At the DFT (r2SCAN) level, Pb2Sn2Se3Te (space group Pmm2) shows a cell parameter a of 4.365 angstrom, a b-axis lattice constant of 6.196 angstrom, a lattice parameter c of 8.868 angstrom, a density ρ of 7.037 g/cm³, an average nearest-neighbor distance ⟨d_NN⟩ of 2.986 angstrom and an average distance from Se to its 6 nearest neighbors of 3.095 angstrom.
According to hybrid DFT (HSE06), monoclinic PbGeAs4Te8 (space group Cm) (remark: doubtful: it includes the strain energy of another functional's geometry) has a ΔH_mix relative to GeAs2Te4 (R3m) and PbAs2Te4 (R3m) of -5.494 meV per atom.
According to DFT (LDA), a Cd-on-Na substitution in rhombohedral Cs2NaGaF6 (space group R-3m) (1 in 4) has a calculated largest gap near E_F of 3.815 eV and a calculated E_LUMO − E_HOMO of 0.000 eV.
According to DFT-PBEsol, tetragonal HfPdCu (space group I4mm) has a volume of 15.6 Å3/atom.
At the DFT-PBEsol level, VHf2NbC4 (space group C2/m) shows a volume of 11.0 Å3/atom.
According to DFT-PBEsol, a Bi-on-Sb substitution (10-fold site) in monoclinic Au7Sb3 (space group C2/m) (8.33% Bi) has a cell parameter a of 19.82 angstrom, a b-axis lattice constant of 3.703 angstrom, a lattice parameter c of 5.703 angstrom, an average of the 10 shortest interatomic distances from the doping site of 3.007 angstrom and an atomic volume change ΔΩ/Ω_0 of 0.513 %.
According to HISS, orthorhombic CaZnO2 (space group Pnma) (remark: doubtful) has a directional harmonic mean hole mass ⟨1/m_h*⟩⁻¹ of 1.238 m_0.
At the optB86b-vdW level, the orthorhombic ScIrGa (1 0 0) surface (space group Pnma) (6.3 Å film) (remark: doubtful: it includes the strain energy of another functional's geometry) shows an E_surf of 1.70 J m⁻².
At the DFT (r2SCAN) level, Li substituting for Si (site 1 of 2) in SiO2 (space group P212121) (1 in 8) shows a cell parameter a of 6.604 angstrom, a b-axis lattice constant of 7.239 angstrom, a lattice parameter c of 7.159 angstrom, an average of the 4 shortest interatomic distances from the doping site of 1.851 angstrom and an atomic volume change ΔΩ/Ω_0 of -0.609 %.
According to hybrid DFT (HSE06), the tetragonal MgBeSn2As4 (1 0 0) surface (space group I-4) (11.6 Å film) has an average nearest-neighbor distance ⟨d_NN⟩ of 2.409 angstrom, a film thickness (nucleus to nucleus) of 11.61 angstrom and a separation of the closest pair of atoms of 2.242 angstrom.
At the DFT (LDA) level, a neutral missing As atom (site 1 of 6) in monoclinic ordered GaP0.125As0.75Sb0.125 (space group Pm) (32-atom cell, from the pure elements) (remark: doubtful: it includes the strain energy of another functional's geometry) shows a formation energy of 2.93 eV.
According to r2SCAN+rVV10, a neutral N vacancy (next to 3 Ga and 1 In) in In2Ga4N5As (space group P3) (36-atom cell, from the pure elements) has a formation energy of 3.38 eV.
According to hybrid DFT (HSE06), Ni2AlGe3 (space group C2221) has a calculated E_gap of 0.00 eV.
According to DFT-PBEsol, a Mo-on-Pt substitution in L12 TiPt3 (space group Pm-3m) (1 in 24) (remark: doubtful) has an energy of substitution of 0.75 eV.
At the r2SCAN+D3(BJ)-ATM level, a neutral Pd vacancy (site 2 of 3) in Ba2SrPd4Sn3 (space group P-4m2) (30-atom cell, from the pure elements) (remark: doubtful: it includes the strain energy of another functional's geometry) shows a formation energy of 1.32 eV.
At the hybrid DFT (HSE06) level, the monoclinic CeRuSn (0 0 1) surface (space group C2/m) (14.4 Å film) shows a DOS within ~0.2 eV of E_F of 0.386 states/eV per atom.
According to r2SCAN+rVV10, a Br-on-S substitution (site 2 of 6) in monoclinic KP2BiS6 (space group P21) (1 in 24) has a total spin moment m_s of the cell of 1 Bohr magnetons and a largest atomic spin magnetic moment of 0.207 Bohr magnetons.
According to SCAN, rhombohedral Ba3SeF3 (space group R-3) has a calculated largest gap near E_F of 2.466 eV and a calculated E_LUMO − E_HOMO of 0.521 eV.
According to DFT (r2SCAN), a neutral Sc antisite on the Ga site (site 1 of 2) in monoclinic ScInGaN3 (space group Cm) (36-atom cell) has a mean outward relaxation of the nearest neighbours around the defect of 0.107 angstrom and a maximum atomic displacement in the host lattice of 0.138 angstrom.
At the vdW-DF-cx level, a neutral missing Ba atom in rhombohedral Ba2LaRuO6 (space group R-3) (30-atom cell, from the pure elements) (remark: not the ground state; doubtful: it includes the strain energy of another functional's geometry) shows a formation energy of 7.61 eV.
At the DFT (LDA) level, Bi substituting for Sb in AuSb (space group Pnma) (1 in 16) shows a DOS within ~0.4 eV of E_F of 0.368 states/eV per atom.
According to DFT (r2SCAN), the tetragonal TiV2Cr (1 1 0) surface (space group P4/mmm) (4.1 Å film) has a vacuum work function of 4.49 eV.
According to DFT (LDA), the monoclinic NaAsS2 (1 0 0) surface (space group C2/c) (13.2 Å film) has an EA of 3.87 eV.
According to DFT (r2SCAN), Br substituting for Se (next to 2 Mo and 1 W) in a sheet of WMoS2Se2 (1 in 12) (remark: doubtful) has a vacuum work function of 4.52 eV.
According to DFT (r2SCAN), the tetragonal Mg3Sc4Al (1 1 0) surface (space group P4/mmm) (7.4 Å film) has an average nearest-neighbor distance ⟨d_NN⟩ of 3.002 angstrom, a film thickness (nucleus to nucleus) of 5.095 angstrom and a separation of the closest pair of atoms of 2.877 angstrom.
At the PET-OMAD-S (machine-learned potential) level, a neutral Hf antisite on the Ti site (3-fold site) in hexagonal ordered Hf0.5Ti1.5C (space group P63/mmc) (48-atom cell, from the pure elements) shows a formation energy of 0.17 eV.
At the DFT (r2SCAN) level, the hexagonal Zr2MoB6 (10-10) surface (space group P6/mmm) (9.3 Å film) shows an average nearest-neighbor distance ⟨d_NN⟩ of 1.982 angstrom, a film thickness (nucleus to nucleus) of 7.876 angstrom and a separation of the closest pair of atoms of 1.665 angstrom.
According to DFT (r2SCAN), tetragonal PdCoIn4 (space group P4/mmm) has a volume of 20.5 Å3/atom.
According to HISS, a neutral missing Sr atom in tetragonal SrPdZnGa2 (space group I-4m2) (25-atom cell) has a DOS within ~0.4 eV of E_F of 0.353 states/eV per atom.
At the DFT (r2SCAN) level, the orthorhombic Ba3SiCl2 (1 0 0) surface (space group Immm) (9.4 Å film) shows an EA of 1.87 eV.
At the DFT-PBEsol level, a Pd-on-Ni substitution in L21 MgNi2Sb (1 in 16) shows an energy of substitution of -0.52 eV.
According to PET-MAD-S 1.6 (machine-learned potential), a neutral missing Ta atom in tetragonal TaPd5Zn4 (space group P4/mmm) (40-atom cell, from the pure elements) has a formation energy of 1.68 eV.